First-principles data

At the DFT-r2SCAN level, Gd3NbO7 in P-1 shows a Gd RMS displacement per axis at 298 K of 0.069 Å, a Nb RMS displacement per axis at 298 K of 0.065 Å and an O RMS displacement per axis at 298 K of 0.088 Å.

According to DFT-r2SCAN, RbZnBe<sub>3</sub>F<sub>9</sub> in P-6c2, #188 has an average on-site force constant of Rb of 38 N/m, an average on-site force constant of Zn of 186 N/m, an average on-site force constant of Be of 297 N/m and an average on-site force constant of F of 156 N/m.